Ga6Se5S, free-standing 2D crystal
functional: DFT (LDA)
ionization potential (IP): 5.90 eV

ordered CrI0.5Br2.5, free-standing 2D crystal, -1% biaxial strain in its plane
functional: DFT-PBE
remark: doubtful
ionization potential (IP): 5.89 eV

stannous oxide, free-standing 2D crystal
functional: DFT-PBE
ionization potential (IP): 5.26 eV

SnPtS4, free-standing 2D crystal, +1.2% biaxial strain in its plane
functional: DFT-PBEsol
ionization potential (IP): 6.12 eV

In3AlGa2Se6, free-standing 2D crystal, +1.2% biaxial strain in its plane
functional: HSE06@PBE
remark: doubtful
ionization potential (IP): 6.50 eV

HfSSe, free-standing 2D crystal, +1.6% uniaxial strain along a shortest lattice vector
functional: DFT-PBE
ionization potential (IP): 5.79 eV

PbSnCl4, free-standing 2D crystal
functional: HSE06@PBE
ionization potential (IP): 7.44 eV

ReMoS4, free-standing 2D crystal
functional: DFT-PBEsol
ionization potential (IP): 4.73 eV